Relaxed structures from a DFT study of the In vacancy at the P core of the 30° Shockley partial in InP (F-43m)

They can include metastable forms and reference structures, such as a clean host or a free molecule. Learned potentials proposed many of the starting structures, and made any amorphous part.

The defect in the dipole's cell (In287P288, charge -3), relaxed in r2SCAN:
575
Lattice="22.3452 -20.4671 0.9988 21.172 20.4671 -0.9253 0 0 16.707" pbc="T T T"
P 13.005 9.77 -0.422
In 27.546 7.221 -0.253
In 15.429 10.613 -0.288
In 29.911 10.657 -0.33
P 15.468 13.182 -0.253
P 17.878 6.358 -0.247
P 25.141 6.371 -0.198
In 20.288 7.205 -0.203
P 20.281 9.768 -0.211
P 27.516 9.775 -0.249
In 22.692 10.621 -0.201
P 22.703 13.179 -0.155
In 17.892 14.034 -0.171
In 25.112 14.038 -0.186
P 17.97 16.595 -0.072
P 25.144 16.589 -0.094
In 20.397 17.465 -0.047
In 27.994 -2.982 0.227
In 13.564 -2.917 0.331
P 32.978 -3.743 0.365
In 11.177 -6.515 0.504
In 32.952 -6.327 0.476
P 11.247 -4.023 0.537
P 8.742 -7.278 0.639
In 6.37 -2.993 0.761
In 35.419 -2.931 0.85
P 6.377 -0.443 0.929
In 4.064 0.467 1.023
P 42.965 -0.442 1.111
In 40.573 0.421 1.174
P 35.622 -0.397 1.284
P 4.412 3.004 1.251
In 6.89 3.808 1.29
P 6.929 6.376 1.414
In 35.927 3.889 1.523
P 35.969 6.439 1.565
In 9.384 7.168 1.571
In 11.797 10.655 1.646
P 11.874 2.876 1.664
P 33.521 3.127 1.691
P 14.232 6.355 1.733
In 31.145 7.291 1.709
P 31.131 9.833 1.741
P 9.936 -0.659 1.765
In 14.272 3.776 1.781
P 28.761 6.385 1.829
In 16.649 7.201 1.828
P 16.65 9.769 1.812
In 26.309 10.623 1.846
P 19.161 2.965 1.924
In 28.822 3.826 1.887
P 21.515 6.367 1.893
In 23.924 7.214 1.89
P 23.9 9.771 1.885
In 19.067 10.619 1.875
P 19.094 13.181 1.921
P 26.304 13.174 1.89
In 21.509 14.039 1.942
P 31.266 -0.454 1.975
In 12.286 0.333 2.015
P 26.424 2.968 1.951
In 21.568 3.807 1.952
P 21.572 16.598 2.04
In 23.988 17.468 2.015
P 16.915 -0.434 2.141
P 24.172 -0.444 2.097
In 19.302 0.412 2.109
In 26.569 0.413 2.063
P 19.531 -17.485 2.303
In 21.942 -16.623 2.254
P 22.01 -14.063 2.338
In 24.431 -13.216 2.338
In 21.99 -6.392 2.335
P 21.926 -3.839 2.254
P 29.233 -3.84 2.349
In 17.085 -2.975 2.301
In 24.335 -2.995 2.261
In 33.51 0.66 2.333
In 17.201 -13.189 2.402
P 24.448 -10.655 2.369
P 17.201 -10.638 2.431
In 19.609 -9.791 2.377
In 26.873 -9.815 2.408
P 26.858 -7.252 2.378
P 19.581 -7.239 2.356
P 14.708 -3.862 2.421
In 31.653 -2.953 2.388
P 31.731 -10.705 2.544
In 14.751 -6.398 2.457
In 29.281 -6.4 2.451
In 9.972 -3.108 2.529
In 12.375 -9.807 2.578
P 12.355 -7.269 2.623
P 34.165 -7.228 2.591
In 7.535 -6.437 2.736
In 36.599 -6.409 2.822
P 7.557 -3.9 2.808
P 36.662 -3.845 2.92
In 7.831 0.394 2.872
In 39.11 -3.014 3.022
P 2.962 -0.44 3.129
P 39.372 -0.463 3.245
In 0.583 0.432 3.179
In 36.982 0.373 3.355
P 8.125 2.918 3.386
P 37.098 2.958 3.576
In 10.606 3.684 3.691
P 10.583 6.287 3.701
In 34.774 7.273 3.673
In 32.378 3.987 3.808
P 32.345 6.514 3.801
In 12.998 7.185 3.803
P 13.005 9.771 3.757
In 29.928 10.662 3.844
P 15.512 2.953 3.933
P 17.879 6.361 3.934
In 27.552 7.236 3.92
P 27.525 9.79 3.926
In 15.428 10.621 3.89
P 15.457 13.19 3.924
P 22.807 2.967 4.048
P 30.035 2.967 3.962
In 17.929 3.795 4.002
In 25.206 3.818 4.03
P 25.148 6.376 3.975
In 20.294 7.209 3.976
P 20.284 9.771 3.966
In 22.697 10.627 3.977
P 22.717 13.187 4.021
In 17.882 14.033 4.011
In 25.129 14.05 3.992
In 30.121 0.387 4.102
P 17.948 16.593 4.118
P 25.193 16.61 4.081
In 20.371 17.46 4.137
P 27.732 -0.452 4.189
P 20.574 -0.441 4.184
In 15.647 0.399 4.207
In 22.962 0.413 4.175
P 23.131 -17.475 4.342
In 25.56 -16.617 4.342
In 20.714 -2.99 4.34
P 13.216 -0.442 4.333
In 18.319 -16.629 4.4
P 25.633 -14.057 4.434
In 20.8 -13.211 4.431
P 23.208 -7.245 4.431
P 18.321 -3.845 4.378
P 25.564 -3.849 4.369
In 27.981 -2.995 4.41
P 18.39 -14.067 4.478
In 28.068 -13.221 4.49
P 20.813 -10.651 4.463
P 28.095 -10.652 4.509
In 16.004 -9.798 4.536
In 23.229 -9.803 4.453
P 15.977 -7.255 4.529
In 18.375 -6.393 4.451
In 25.627 -6.405 4.454
P 32.992 -3.732 4.538
In 13.488 -2.978 4.484
P 13.602 -10.655 4.634
In 30.528 -9.811 4.61
P 30.535 -7.23 4.557
In 32.955 -6.32 4.649
In 11.127 -6.357 4.696
P 11.072 -3.784 4.735
P 8.739 -7.259 4.816
In 6.445 -3.004 4.932
In 35.459 -2.974 5.02
P 6.712 -0.444 5.054
In 33.595 0.653 5.132
In 4.288 0.425 5.165
P 42.88 -0.446 5.31
In 40.494 0.425 5.382
P 4.445 2.984 5.417
P 35.84 -0.474 5.487
In 6.898 3.808 5.465
P 6.934 6.377 5.58
In 35.952 3.897 5.683
P 35.978 6.445 5.751
In 9.377 7.187 5.76
In 11.797 10.661 5.823
P 11.833 2.879 5.899
P 33.564 3.104 5.866
P 14.225 6.346 5.924
In 31.14 7.301 5.908
P 31.131 9.841 5.925
In 14.268 3.769 6.003
In 28.811 3.832 6.029
P 28.757 6.391 6.003
In 16.648 7.199 6.011
P 16.648 9.768 5.987
In 26.313 10.624 6.024
P 19.186 2.969 6.107
P 26.416 2.97 6.124
In 21.591 3.813 6.131
P 21.524 6.371 6.07
In 23.933 7.218 6.064
P 23.905 9.775 6.061
In 19.068 10.617 6.052
P 19.098 13.179 6.093
P 26.306 13.176 6.072
In 21.513 14.04 6.115
P 31.469 -0.382 6.178
P 21.58 16.599 6.205
In 23.995 17.477 6.179
P 16.972 -0.442 6.261
P 24.15 -0.447 6.287
In 19.357 0.416 6.252
In 26.535 0.415 6.263
In 21.925 -16.618 6.434
P 21.928 -3.841 6.443
In 24.335 -2.997 6.444
P 19.512 -17.482 6.481
P 22.002 -14.059 6.516
In 24.421 -13.203 6.518
P 24.448 -10.643 6.545
P 19.583 -7.241 6.545
In 21.992 -6.395 6.518
P 29.259 -3.815 6.521
In 17.101 -2.989 6.454
In 12.122 0.39 6.534
In 17.209 -13.188 6.582
P 17.205 -10.638 6.622
In 19.613 -9.792 6.56
In 26.873 -9.802 6.588
P 26.867 -7.238 6.554
In 14.765 -6.405 6.618
In 29.292 -6.38 6.623
P 14.714 -3.86 6.55
In 31.682 -2.908 6.563
P 31.73 -10.694 6.719
In 12.38 -9.818 6.72
P 12.366 -7.278 6.727
P 34.162 -7.224 6.767
In 7.539 -6.443 6.926
In 36.597 -6.41 7.012
P 7.539 -3.901 7.027
In 9.947 -3.096 6.957
P 36.649 -3.849 7.128
In 39.09 -2.999 7.212
P 3.005 -0.428 7.222
In 0.614 0.433 7.297
In 7.695 0.442 7.27
P 39.31 -0.445 7.471
In 36.92 0.452 7.61
P 8.099 2.968 7.583
P 9.951 -0.623 7.764
P 37.099 3.007 7.767
P 10.575 6.316 7.883
In 34.762 7.291 7.853
P 13.006 9.784 7.933
In 10.591 3.722 7.95
In 32.364 3.908 7.957
P 32.354 6.46 7.97
In 12.996 7.201 7.995
In 29.915 10.655 8.026
P 15.551 2.967 8.119
P 29.998 3.002 8.128
P 17.892 6.381 8.113
In 27.549 7.224 8.101
P 20.288 9.779 8.143
P 27.519 9.778 8.105
In 15.434 10.62 8.07
P 15.47 13.187 8.101
In 30.176 0.454 8.208
P 22.811 2.967 8.233
In 17.956 3.821 8.182
In 25.213 3.818 8.212
P 25.144 6.375 8.156
In 20.306 7.219 8.154
In 22.7 10.628 8.154
P 22.709 13.185 8.199
In 17.894 14.036 8.184
In 25.118 14.042 8.172
P 27.784 -0.434 8.337
P 17.971 16.596 8.282
P 25.147 16.595 8.26
In 20.397 17.466 8.311
P 20.545 -0.433 8.377
In 15.858 0.426 8.373
In 22.94 0.411 8.364
P 23.139 -17.475 8.507
In 25.569 -16.619 8.505
P 25.578 -3.839 8.547
In 20.698 -2.984 8.518
P 13.519 -0.474 8.474
In 18.331 -16.619 8.588
P 25.634 -14.058 8.599
In 20.804 -13.206 8.614
P 20.821 -10.649 8.644
In 23.236 -9.799 8.635
P 23.217 -7.242 8.61
In 18.362 -6.385 8.631
In 25.635 -6.397 8.632
P 18.298 -3.835 8.56
In 27.996 -2.981 8.581
P 18.395 -14.06 8.661
In 28.069 -13.227 8.664
P 28.093 -10.656 8.683
In 15.987 -9.784 8.716
P 15.956 -7.235 8.718
P 30.529 -7.223 8.732
P 32.977 -3.741 8.717
In 13.569 -3.02 8.672
P 13.576 -10.623 8.821
In 30.521 -9.799 8.784
In 32.952 -6.324 8.828
In 11.19 -6.544 8.869
P 11.239 -4.036 8.896
P 8.748 -7.276 8.995
In 6.373 -2.996 9.127
In 35.419 -2.93 9.203
P 6.419 -0.436 9.28
In 4.085 0.467 9.375
P 42.963 -0.442 9.472
In 40.572 0.422 9.531
P 35.62 -0.397 9.638
P 4.417 3.007 9.602
In 6.885 3.823 9.676
P 6.926 6.391 9.765
In 35.927 3.889 9.878
P 35.971 6.439 9.922
In 9.367 7.217 9.942
P 10.029 -0.613 10.008
P 33.521 3.128 10.046
In 11.799 10.669 10.005
P 11.885 2.904 10.063
P 14.241 6.374 10.099
In 31.148 7.299 10.065
P 31.135 9.842 10.1
In 14.288 3.8 10.187
In 28.824 3.83 10.242
P 28.765 6.391 10.185
In 16.659 7.214 10.194
In 23.934 7.225 10.245
P 16.656 9.781 10.168
P 23.911 9.782 10.24
In 19.074 10.627 10.232
In 26.319 10.636 10.202
P 26.32 13.19 10.245
P 31.265 -0.453 10.33
P 19.183 2.977 10.294
P 26.427 2.971 10.306
In 21.586 3.818 10.312
P 21.526 6.377 10.25
P 19.099 13.188 10.275
In 21.516 14.044 10.298
In 26.571 0.416 10.419
P 21.58 16.603 10.394
In 23.999 17.472 10.377
P 16.963 -0.422 10.519
P 24.174 -0.441 10.456
In 19.344 0.423 10.471
In 21.941 -16.622 10.61
P 21.929 -3.836 10.614
In 17.088 -2.97 10.649
In 24.338 -2.992 10.617
In 12.347 0.383 10.576
P 19.53 -17.485 10.658
P 22.01 -14.062 10.693
In 24.43 -13.214 10.697
P 24.449 -10.653 10.725
In 19.611 -9.79 10.733
P 19.584 -7.238 10.716
P 26.859 -7.25 10.733
In 21.993 -6.39 10.691
P 29.234 -3.838 10.704
In 31.653 -2.952 10.742
In 33.509 0.661 10.688
In 17.203 -13.188 10.759
P 17.204 -10.638 10.79
In 26.873 -9.812 10.767
In 14.751 -6.367 10.819
In 29.281 -6.398 10.805
P 14.7 -3.825 10.801
P 31.726 -10.669 10.891
In 12.377 -9.788 10.942
P 34.166 -7.217 10.944
In 10.001 -3.061 10.896
P 12.357 -7.245 11.001
In 7.553 -6.416 11.097
In 36.602 -6.403 11.177
P 7.586 -3.873 11.16
In 7.883 0.446 11.203
P 36.663 -3.841 11.273
In 39.111 -3.012 11.377
P 2.988 -0.436 11.483
In 0.602 0.432 11.53
P 39.37 -0.461 11.6
In 36.981 0.373 11.709
P 8.18 2.956 11.725
P 37.099 2.958 11.93
P 10.58 6.347 12.034
In 34.775 7.28 12.027
P 13.011 9.79 12.11
In 10.685 3.754 12.164
In 32.379 3.99 12.162
P 32.346 6.517 12.156
In 13.001 7.205 12.177
In 15.433 10.631 12.248
In 29.935 10.687 12.2
P 15.521 2.961 12.301
P 30.035 2.969 12.317
P 17.887 6.371 12.292
P 25.154 6.382 12.331
In 20.298 7.217 12.333
In 27.557 7.247 12.274
P 20.291 9.779 12.32
P 27.534 9.802 12.281
In 22.703 10.635 12.332
P 15.461 13.199 12.278
In 25.14 14.061 12.349
P 22.812 2.971 12.409
In 17.918 3.803 12.365
In 25.21 3.824 12.387
P 22.727 13.195 12.375
In 17.886 14.038 12.366
P 25.216 16.62 12.434
P 27.732 -0.451 12.545
In 15.578 0.384 12.547
In 22.961 0.417 12.535
In 30.121 0.389 12.457
P 17.952 16.597 12.471
In 20.376 17.462 12.491
P 20.575 -0.434 12.557
P 23.135 -17.475 12.694
In 25.565 -16.619 12.7
P 18.311 -3.835 12.735
P 25.564 -3.847 12.726
In 20.704 -2.984 12.694
In 18.319 -16.629 12.755
P 18.391 -14.066 12.833
P 25.638 -14.058 12.787
In 20.801 -13.209 12.788
P 20.815 -10.65 12.82
In 23.231 -9.801 12.81
P 23.209 -7.244 12.787
In 18.37 -6.38 12.805
In 25.628 -6.404 12.811
In 27.981 -2.995 12.766
In 28.074 -13.222 12.856
P 28.097 -10.652 12.865
In 16.001 -9.783 12.889
P 15.972 -7.24 12.885
P 30.536 -7.223 12.913
P 32.992 -3.73 12.892
In 13.485 -2.784 12.852
P 13.17 -0.274 12.874
P 13.603 -10.648 12.991
In 30.527 -9.803 12.973
In 32.956 -6.317 13.005
In 11.127 -6.268 13.065
P 11.082 -3.694 13.117
P 8.754 -7.232 13.175
In 6.474 -2.983 13.299
In 35.46 -2.973 13.374
P 6.77 -0.429 13.395
In 4.336 0.424 13.517
In 33.594 0.654 13.486
P 42.886 -0.445 13.656
In 40.499 0.426 13.733
P 35.839 -0.472 13.841
P 4.455 2.983 13.767
In 6.919 3.78 13.821
P 6.949 6.361 13.931
In 35.953 3.898 14.036
P 11.808 2.634 14.148
P 35.979 6.445 14.102
In 9.391 7.185 14.126
P 33.565 3.105 14.219
In 11.798 10.664 14.181
In 14.113 3.7 14.327
P 14.22 6.313 14.269
In 31.14 7.308 14.261
P 16.648 9.761 14.34
P 31.131 9.847 14.278
In 28.811 3.834 14.383
P 21.524 6.371 14.424
P 28.758 6.393 14.356
In 16.626 7.186 14.363
In 23.931 7.22 14.418
P 23.908 9.777 14.416
In 19.064 10.615 14.406
In 26.316 10.634 14.378
P 19.099 13.179 14.446
P 26.317 13.186 14.427
P 31.469 -0.382 14.532
P 19.177 2.969 14.463
P 26.416 2.97 14.479
In 21.578 3.812 14.487
In 21.515 14.041 14.468
In 24.004 17.478 14.53
P 16.933 -0.427 14.621
P 24.146 -0.446 14.647
In 19.31 0.412 14.614
In 26.533 0.415 14.619
P 21.586 16.601 14.557
P 19.515 -17.482 14.834
In 21.929 -16.619 14.788
P 21.921 -3.838 14.797
In 17.062 -2.967 14.803
In 24.329 -2.996 14.799
P 22.005 -14.06 14.869
In 17.209 -13.184 14.934
In 24.425 -13.205 14.872
P 24.45 -10.645 14.9
In 19.611 -9.786 14.913
In 26.877 -9.804 14.945
P 19.579 -7.235 14.898
P 26.869 -7.24 14.909
In 21.988 -6.391 14.872
P 14.68 -3.829 14.897
P 29.26 -3.817 14.877
In 31.682 -2.909 14.919
P 17.204 -10.634 14.971
In 14.75 -6.359 14.965
In 29.293 -6.382 14.982
P 31.731 -10.692 15.077
In 12.375 -9.795 15.069
P 12.359 -7.257 15.074
P 34.164 -7.221 15.122
In 7.548 -6.406 15.281
In 36.598 -6.409 15.367
P 7.583 -3.871 15.387
In 9.97 -2.904 15.363
P 36.651 -3.848 15.481
In 39.091 -2.998 15.565
P 3.013 -0.427 15.561
In 0.623 0.432 15.642
In 7.776 0.368 15.666
P 39.312 -0.444 15.821
P 8.095 2.933 15.931
In 36.922 0.452 15.962
P 37.1 3.008 16.119
In 10.635 3.612 16.132
P 10.579 6.255 16.226
In 34.761 7.291 16.201
P 10.065 -0.489 16.253
In 32.364 3.907 16.309
P 32.353 6.459 16.32
In 12.981 7.178 16.322
P 15.502 2.921 16.431
P 29.998 3.001 16.481
In 17.892 3.788 16.52
P 13.305 -0.477 16.575
In 30.176 0.453 16.562
P 22.805 2.964 16.586
In 25.207 3.815 16.566
P 20.526 -0.434 16.732
P 27.784 -0.436 16.691
In 15.65 0.34 16.71
In 22.922 0.408 16.72
P 23.143 -17.476 16.86
In 18.332 -16.619 16.941
In 25.576 -16.623 16.855
P 18.282 -3.829 16.906
P 25.577 -3.84 16.898
In 20.682 -2.984 16.87
P 18.395 -14.06 17.012
P 25.64 -14.061 16.951
In 20.805 -13.206 16.966
In 28.082 -13.24 17.011
P 28.098 -10.666 17.038
P 20.82 -10.648 16.995
In 23.235 -9.799 16.987
P 23.216 -7.242 16.962
In 18.353 -6.377 16.983
In 25.634 -6.398 16.985
In 15.984 -9.78 17.062
In 30.527 -9.811 17.146
P 15.949 -7.232 17.054
P 30.531 -7.231 17.09
P 13.574 -10.624 17.163
